Simulation summary

Formula  Symmetry  System  Functional  Result
InBi  P4/nmm, tetragonal  (110) plane strained biaxially by +0.8%  DFT-LDA  calculated band gap 0.00 eV
Li₂HgSiS₂Se₂  Fmm2, orthorhombic  -  GGA-PBEsol  volume per atom 21.8 Å3/atom
La₂WO₆  Pmn2₁, orthorhombic  (001) plane strained biaxially by -0.75%  HSE  calculated band gap 4.37 eV
CuAlSTe  Ama2  -  r²SCAN  configurational energy (I212121 ordering taken as zero) 43.22 meV/atom